Calculations on intermetallic Ba₂CuAgAu₆ [C2/m] with r²SCAN yield an avg. Bader charge (Ba) of 1.42 e, an avg. Bader charge (Cu) of 0.24 e, an avg. Bader charge (Ag) of 0.00 e and an avg. Bader charge (Au) of -0.51 e.
Calculations on V4ZnInC2 [P-6m2] with r²SCAN yield an avg. Bader charge (V) of 1.20 e, an avg. Bader charge (Zn) of -0.57 e, an avg. Bader charge (In) of -0.52 e and an avg. Bader charge (C) of -1.84 e.
Calculations on MgZr3Rh4 [R-3m] with r²SCAN yield an avg. Bader charge (Mg) of 1.57 e, an avg. Bader charge (Zr) of 1.65 e and an avg. Bader charge (Rh) of -1.63 e.
Calculations on Ba3SrTa2O9 [P-3m1] with r²SCAN yield an avg. Bader charge (Ba) of 1.60 e, an avg. Bader charge (Sr) of 1.58 e, an avg. Bader charge (Ta) of 2.96 e and an avg. Bader charge (O) of -1.37 e.
With r2SCAN+U, we obtain for cesium chromium fluoride (Cs₃CrF₇) [Pbam] an avg. Bader charge (Cs) of 0.93 e, an avg. Bader charge (Cr) of 2.32 e and an avg. Bader charge (F) of -0.73 e.
Calculations on cerium hafnium selenide (Ce₂HfSe₅) [Pnma] with r²SCAN yield an avg. Bader charge (Ce) of 1.81 e, an avg. Bader charge (Hf) of 2.10 e and an avg. Bader charge (Se) of -1.14 e.
With r²SCAN, we obtain for intermetallic ZrNiRhCu [Pmmm] an avg. Bader charge (Zr) of 1.64 e, an avg. Bader charge (Ni) of -0.46 e, an avg. Bader charge (Rh) of -0.93 e and an avg. Bader charge (Cu) of -0.25 e.
Calculations on strontium platinum silicide (Sr₂PtSi₂) [C2/m] with r²SCAN yield an avg. Bader charge (Sr) of 1.33 e, an avg. Bader charge (Pt) of -1.81 e and an avg. Bader charge (Si) of -0.43 e.
Calculations on VFe3Ga [Cmcm] with r²SCAN yield an avg. Bader charge (V) of 0.86 e, an avg. Bader charge (Fe) of -0.21 e and an avg. Bader charge (Ga) of -0.23 e.
Calculations on intermetallic Ba₂Mg₃Al [R3̄m] with r²SCAN yield an avg. Bader charge (Ba) of 0.95 e, an avg. Bader charge (Mg) of 0.01 e and an avg. Bader charge (Al) of -1.93 e.
Calculations on Cu2RhGe [Fmmm] with r²SCAN yield an avg. Bader charge (Cu) of 0.11 e, an avg. Bader charge (Rh) of -0.45 e and an avg. Bader charge (Ge) of 0.23 e.
Calculations on intermetallic La₂MgAg₃Al₄ [P4̄m2] with r²SCAN yield an avg. Bader charge (La) of 1.48 e, an avg. Bader charge (Mg) of 1.42 e, an avg. Bader charge (Ag) of -1.91 e and an avg. Bader charge (Al) of 0.34 e.
With r²SCAN, we obtain for Pd₈Sb₂S [C2/m] an avg. Bader charge (Pd) of -0.11 e, an avg. Bader charge (Sb) of 0.62 e and an avg. Bader charge (S) of -0.40 e.
With r²SCAN, we obtain for uranium rhenium boride (UReB₃) [P6₃/mmc] an avg. Bader charge (U) of 1.78 e, an avg. Bader charge (Re) of 0.25 e and an avg. Bader charge (B) of -0.68 e.
Calculations on lanthanum cobalt palladium phosphide (La₂Co₂PdP₄) [P4̄m2] with r²SCAN yield an avg. Bader charge (La) of 1.59 e, an avg. Bader charge (Co) of 0.08 e, an avg. Bader charge (Pd) of -0.32 e and an avg. Bader charge (P) of -0.75 e.
Calculations on AuGe₂S₂ [C2/m] with r2SCAN+rVV10 yield an avg. Bader charge (Au) of -0.37 e, an avg. Bader charge (Ge) of 0.91 e and an avg. Bader charge (S) of -0.73 e.